1. C2H2 on a distorted clean cubic TaN(100) surface, coverage 0.65 × 10¹⁴ cm⁻², molecular state: RPBE (remark: may include a relaxation of the slab itself; the thin slab distorts; the surface is metastable, as it has a lower form; a bond of the surface opens) shortest C_ads–Ta_surf bond distance 2.17 Å